First-principles data

[r2SCAN+rVV10] one Ir atom on free-standing monolayer 1T-HfS2 with two S vacancies, one in each face and as close as they can be, at the transition state for passing through: vertical distance from the sheet midplane = 0.45 Å, Bader charge of Ir = -0.72 e, nearest-neighbor Ir–S distance = 2.38 Å, nearest-neighbor Ir–Hf distance = 2.43 Å, deformation energy of the sheet = 1.52 eV
[r2SCAN+rVV10] fluorinated rutile SnO2(110), with 4.7 terminal F and 4.7 bridging F per nm², etch step *SnF + HF(g) → *SnF-F + H (on 1 O) (HF splitting its H-F bond), 1.29 nm² cell (remark: not checked against measurements; sensitive to the slab's thickness): activation energy from the adsorbed state = 1.58 eV, energy of the transition state with respect to the infinitely separated reactants = 1.09 eV, reverse activation energy = 0.10 eV